Computed values

B out-diffusion at the stepped Rh(211) surface, 1.4 B atoms/nm², from its most stable site up to 2.15 Å deep to that on the surface / r2SCAN+rVV10 on rescaled rev-vdW-DF2 geometries (remark: not checked against measurements; the slab may have a lower magnetic state) / overall barrier (without zero-point energy) 0.58 eV
outward hopping of atomic N at the Pt(111) facet, the most weakly bound atom of an adsorbed layer of 10.6 N atoms/nm² (5 per cell), with the others left on the surface, from its most stable site up to 2.15 Å deep to that on the surface / BEEF-vdW on rescaled rev-vdW-DF2 geometries (remark: not checked against measurements) / overall barrier (without zero-point energy) 1.29 eV
β-Si3N4(0001) with 6.0 Si-H and 6.0 NH per nm², etch step (*N)2(*NH)SiH + HF(g) + NH3(g) → (*N)(*NH)SiHF + *NH + NH3(g) (HF breaking the Si-N back bond (to *N), with NH3 as the proton's relay), 1.50 nm² cell / r2SCAN+rVV10 (remark: this method missed its lab check on barriers; a better way to the gas may need less) / overall barrier (largest rise from any state to a later one, desorption included) 1.09 eV
Ta(110) clean surface, reaction F* + BF2* → BF3 (ligand's removal by a reducing agent's fragment; following BF3 → BF2* + F*; the grafted B is bonded to three Ta of the surface), 1.23 nm² cell / RPBE//r2SCAN+rVV10 (remark: not checked against measurements; a higher saddle may lie on the way) / overall barrier (largest rise from any state to a later one, desorption included) 0.63 eV
α-Al2O3(0001), hydroxylated, 15.3 bridging OH groups/nm², reaction O-H* + MnCp2 → O-Mn(C5H5)* + CpH (first ligand exchange), 1.37 nm² cell / HSE06-D3(BJ)//r2SCAN+rVV10 (remark: r2SCAN+rVV10 missed its lab check on barriers; a higher saddle may lie on the way; a spin crossing wasn't calculated; the path ends above the lowest product, and the step's own rise may be far lower; the saddle covers only a later part of the step) / overall barrier (largest rise from any state to a later one, desorption included) 0.72 eV
inward hopping of O atoms at the RhAl(110) surface with Al/Rh termination, 1.3 O atoms/nm², from its most stable site up to 2.15 Å deep to that 2.15 to 4.3 Å deep / RPBE on rescaled rev-vdW-DF2 geometries (remark: not checked against measurements) / overall barrier (without zero-point energy) 0.40 eV
hydroxylated monoclinic-phase HfO2 (-111), OH site density 2.3 per nm² terminal plus 2.3 per nm² bridging, reaction O-H* + Sn(NMe2)4 → O-Sn(NMe2)3* + HNMe2 (first ligand exchange), 1.31 nm² cell / HSE06-D3(BJ)//r2SCAN+rVV10 (remark: r2SCAN+rVV10 missed its lab check on barriers; the path ends above the lowest product, and the step's own rise may be far lower) / overall barrier (largest rise from any state to a later one, desorption included) 0.65 eV
bare (010) surface of β-Ga2O3, etch step *Ga + *OH + HCl(g) → *Ga-Cl + H2O(g) (HCl turning OH into H2O; once the site has reacted with 1 HCl), 1.37 nm² cell / RPBE//r2SCAN+rVV10 (remark: not checked against measurements; a barrierless path may exist; a higher saddle may lie on the way; includes a rearrangement after desorption; the surface is metastable, as it has a lower form) / overall barrier (largest rise from any state to a later one, desorption included) 0.71 eV